Simulation summary

ωB97M-V/SMD//B3LYP-D4 gives the initial intermediate in the aqueous NH3-mediated hydrolysis of the Si-N linkage in Si(NH2)F2-NHSiH3 (a molecular model of silicon nitride) (3 further explicit waters, etchant at 1 mol/L, associative path; at this point: adduct) a bond order (Wiberg) of the Si–N linkage to the departing fragment of 0.75, a net atomic charge of the silicon centre from intrinsic atomic orbitals of 1.87 e, an IAO partial charge of the leaving nitrogen atom of -1.19 e and a Wiberg bond order of the new Si–O bond of 0.65.
r²SCAN+rVV10//rev-vdW-DF2 gives the elementary step cyclo[C(CHCH3)CHCHCHCH]_ads → cyclo[C(CHCH2)CHCHCHCH]_ads + H_ads at the Al-terminated Ni2Al3(10-11) surface (remark: not checked against measurements) a reaction energy E_rxn, non-interacting separate adsorbates of -0.12 eV.
r2SCAN predicts that an In atom (bonded to 5 O; to 6 O without the defect; 2.61 Å from the defect) at an O vacancy (charge +2; the missing O was bonded to 2 In and 2 Ga; nearest metals Ga at 2.3 Å, In at 2.3 Å, Ga at 2.4 Å, In at 2.6 Å and Ga at 3.4 Å) in amorphous In-Ga mixed oxide with a molar In-to-Ga ratio of 3:1 (remark: not checked against measurements; a learned potential made the glass; includes a lasting rearrangement of the glass; without the cell's charged background, about 0.2 eV higher per unit of positive charge; with the core hole its sign may differ) has an In 1s XPS binding energy shift (initial-state approximation) referenced to the mean of all In sites in the defect-free film of 0.05 eV and a ΔE_B(In 1s, initial state) with respect to the same site in the defect-free cell of 0.13 eV.
PBEsol ΔSCF on r²SCAN+rVV10 geometries predicts that a surface Cu atom (bonded to O, and to N of the adsorbate; 0.4 Å below the adsorbate-free surface's top heavy atom) beside reacted SiH2(NEt2)2 (split into C8H21N2Si (on Cu and O) and H (on Cu)) on pristine Cu2O (111) facet (adsorption density 0.81 nm⁻²) (remark: its lab check passed, but had no case like this; another termination may be more stable; the surface is metastable, as it has a lower form; includes a rearrangement of the slab; its calibration, in a metal, may not carry over; other products may be lower; less sure for a transition metal in a compound) has a Cu 2p3/2 binding energy (referenced to the vacuum level of the adsorbate-free surface, calibrated to one measured line) of 938.00 eV.